Crystal	System	Method	Remark	a_iso(⁹¹Zr) [MHz]
monoclinic zirconia	Ru at the Zr position (Ru_Zr), charge -3, spin 1/2, about C1 symmetry, nucleus: Zr with 7 O at 1.98 to 2.30 Å, 3.65 Å from the atom with the most spin	HSE06	hardly checked against measurements for such a metal; this charge is never the stable one; the isotropic part is numerically unsure by about 3 MHz; the isotropic part lacks core polarization	2.50